According to r2SCAN meta-GGA, KH2PO3Te (Cm, monoclinic) has a shortest H–neighbor distance in the first coordination shell of 1.020 Å and a maximum first-shell bond length around hydrogen of 1.020 Å.

At the DFT (PBE) level, Hf2ZrTi3H6 (Pm, monoclinic) shows a shortest H–neighbor distance in the first coordination shell of 1.865 Å and a maximum first-shell bond length around hydrogen of 2.417 Å.

At the r2SCAN meta-GGA level, K2Na2H4SeS3 (Cm, monoclinic) shows a shortest H–neighbor distance in the first coordination shell of 1.344 Å and a maximum first-shell bond length around hydrogen of 1.468 Å.

At the r2SCAN meta-GGA level, gamma-HMnO2 (P21/c) shows a shortest H–neighbor distance in the first coordination shell of 1.016 Å and a maximum first-shell bond length around hydrogen of 1.016 Å.